Simulation summary

crystal  case  functional  remark  non-dissociative adsorption energy (negative if bound) [eV]
bare NiSi(010) slab cut from the Pnma cell with b as its shortest edge  aniline adsorbed, slab cell with a surface area of 1.13 nm²  r²SCAN+rVV10  not checked against measurements; the slab has a lower form  -2.29
a-SiO2 slab with 4.1 surface OH per nm²  (tert-butylimido)tris(dimethylamido)tantalum adsorbed, slab cell with a surface area of 1.45 nm²  r²SCAN+rVV10  not checked against measurements; one patch of a glass that a learned potential made; the slab has a lower form  -1.41
non-crystalline Si3N4 with 4.3 surface NH2 and 4.3 surface NH per square nanometer  HfCl4 adsorbed on a full inhibitor layer of benzotriazole (bound by benzotriazole + NH2* → C6H4N3* + NH3; 3.4 per nm²), less one molecule per cell,, slab cell with a surface area of 1.16 nm²  ωB97M-V//r²SCAN+rVV10  not checked against measurements; one patch of a glass that a learned potential made; the slab has a lower form  -1.58
a-HfO2 slab with 6.7 surface OH per nm²  H2 adsorbed on a full inhibitor layer of trimethoxy(propyl)silane (bound by Si(nPr)(OMe)3 + H* → SiC5H13O2* + CH4O; 2.5 per nm²), slab cell with a surface area of 1.19 nm²  optB88-vdW//r²SCAN+rVV10  r2SCAN+rVV10 missed its lab check on layers' densities and losses; one patch of a glass that a learned potential made; the reference surface relaxed to a lower form  -0.07